DFT results

Q: What does DFT (r2SCAN) give for Mo2Lu2C3 (C2/m, No. 12) ((001)-plane biaxial strain: +0.75%)?
A: The largest Lu–ligand distance in the first coordination shell is 2.545 Å and the (001) out-of-plane strain is -0.494 %.

Task: estimate the DFT (r2SCAN) result for CuRhLu2Ge4 (Amm2, No. 38) (-2% uniaxial strain parallel to [010]).
Answer: largest Lu–ligand distance in the first coordination shell 3.460 Å and mean ε_trans 0.613 %